Calculated properties

Ti2FeIn (P-1, #2) by r2SCAN => lattice parameter a 3.061 Å, b 6.368 Å, lattice constant c 6.989 Å, mass density 6.702 g/cm3, ⟨d_NN⟩ 2.501 Å, average distance between Fe and its 9 nearest neighbours 2.549 Å
Sr2Ca (I4/mmm), (110) surface, 11.6 Å film by PBEsol => E_surf 0.4 J m-2
Pd3In (Pm-3m, #221), point defect Rh_{Pd}, site fraction 1/24 by PBEsol => substitution energy E_sub 0.7 eV
Hf3VTe8 (R-3m, #166), ultrathin sheet, 2 monolayers by rev-vdW-DF2 => ⟨d_NN⟩ 2.817 Å, thickness between the outermost atoms 10.61 Å, average layer spacing d_avg 6.951 Å
Sc5AlN6 (Pmmm, #47), point defect V_{Sc}^{0} (site 1 of 3), cell size N_atoms = 48 by HSE06 (remark: doubtful: the run may have ended in a false, metastable or unconverged electronic or spin state) => calculated maximum gap around the Fermi energy 1.443 eV, M_tot per cell 0.250 μB, maximum atom-resolved spin moment 0.020 μB
LaFeF6(001) surface (Fm-3m, #225), 4.3 Å slab by PBEsol => IP 5.9 eV
Sc5CO5(100) surface (C2/m, #12), 14.2 Å slab by HSEsol => density of states N(E) averaged over approximately E_F ± 0.2 eV 0.353 states/eV per atom
Sr4HgPb2(10-11) surface (R-3m, #166), 9.6 Å slab by HSE12 (remark: doubtful: it includes the strain energy of another functional's geometry) => E_surf 0.8 J m-2
RuPt5(101) surface (P4/mmm, #123), 8.0 Å slab by r2SCAN+SOC => E_surf 2.1 J m-2
BaMg2Ag2Ga2(10-11) surface (R-3m, #166), 11.6 Å slab by PET-MAD-S 1.6 (machine-learned potential) => E_surf 1.0 J m-2
ZrTe2 (P6_3mc, #186), point defect Sb_{Te} (site 2 of 2), site fraction 1/16 by LDA (remark: doubtful: it includes the strain energy of another functional's geometry) => substitution energy E_sub 1.2 eV
ZnVF5 (C2/c, #15), point defect O_{F} (site 1 of 3), 5% O substitution by r2SCAN => M_tot per cell 7 μB, maximum atom-resolved spin moment 1.626 μB
AlIn8As9 (R3m, #160), far configuration by HISS (remark: doubtful: it includes the strain energy of another functional's geometry) => E(pair) − E(isolated defects) -0.054 eV
SrPdZnGe2 (I-4m2) by PBEsol => density of states N(E) averaged over approximately E_F ± 0.4 eV 0.335 states/eV per atom
NaZrS2(11-20) surface (R-3m, #166), 7.2 Å slab by optB88-vdW => electron work function 3.7 eV
Cs2MoOCl5(100) surface (I4mm, #107), 14.3 Å slab by HSE06 => ⟨d_NN⟩ 2.501 Å, z_max − z_min of the slab's atomic positions 14.23 Å, closest atom–atom distance 1.660 Å
Bi2FeAlO6 (R-3, #148), point defect Fe_{Bi}^{0}, cell size N_atoms = 40 by AM05+U (remark: not the ground state) => M_tot per cell 25 μB, maximum atom-resolved spin moment 4.342 μB
BeGePAs (I2_12_12_1, #24) by r2SCAN => lattice parameter a 5.282 Å, b 5.298 Å, lattice constant c 10.63 Å
LaY3LuP5 (Cm, #8) by SCAN => density of states N(E) averaged over approximately E_F ± 0.4 eV 0.085 states/eV per atom
M-type LuTaO4, point defect P_{O} (4-fold site), 6.25% P substitution by DD-r2SCANH => calculated energy of the lowest unoccupied state relative to the highest occupied state 2.446 eV, M_tot per cell 1 μB, maximum atom-resolved spin moment 0.490 μB
Ru6Cu2IrCo6 (Cm, #8) by PET-OMat-S (machine-learned potential) (remark: not the ground state) => B_0 198 GPa
Rb2NaRuF6(110) surface (Fm-3m, #225), 12.0 Å slab by SevenNet-0 (machine-learned potential) => E_surf 0.4 J m-2
BaRhAl6 (P4/mmm, #123), point defect Si_{Al} (next to 5 Al), site fraction 1/24 by r2SCAN+SOC => substitution energy E_sub -0.6 eV
Ga2AlAs3 (R3, #146), point defect Ge_{Al} (site 1 of 2), site fraction 1/8 by DD-PBE0 (remark: doubtful) => M_tot per cell 1 μB
Ta2WSn (Ama2, #40) by MACE-MPA-0 (machine-learned potential) => B_0 236 GPa
LuMoO4Cl(001) surface (P-1, #2), 13.0 Å slab by mTASK => electron affinity χ 4.9 eV
ordered SrPdSi0.5Ge2.5 (Amm2, #38) by PET-MAD-S 1.6 (machine-learned potential) => B_0 75 GPa
CuIn3 (P21/m), (010) surface, 11.8 Å film by PBEsol => E_surf 0.7 J m-2
ordered MoOI0.5Cl3.5 (P1, #1) by vdW-DF-C09 => mean atomic volume 23 Å³/atom
Y2PtSi3 (P6/mmm, #191), point defect Al_{Pt}, site fraction 1/4 by r2SCAN => lattice parameter a 8.119 Å, lattice constant c 4.097 Å, mean distance between the dopant and its 3 nearest neighbours 2.385 Å, volumetric strain based on volume per atom 0.003 %
BaCu (R-3m, #166), point defect La_{Ba}, site fraction 1/14 by r2SCAN => substitution energy E_sub 0.1 eV
B3P2N (Cmcm) by MGGAC => calculated band gap 0.6 eV